TiMg$_4$N$_4$ (Cmcm, No. 63), temperature: 900, carriers: holes, doping: 19 by r2SCAN meta-GGA → hole mobility μ$_h$ at 900 K along the second-highest-mobility axis (AMSET) 1 cm²/Vs, Fröhlich scattering fraction for holes in the impurity-free crystal at 900 K 82 %, polar optical phonon scattering rate of holes in the pure crystal at 900 K 444.9 per ps, μ$_p$ from AMSET at 900 K and 10¹⁹ holes/cm³ 1 cm²/Vs, AMSET electrical conductivity at 900 K for a hole concentration of 10¹⁹ cm⁻³ 1 S/cm, AMSET best-axis power factor S²σ at optimal hole doping at 900 K 10.7 μW/(cm K²)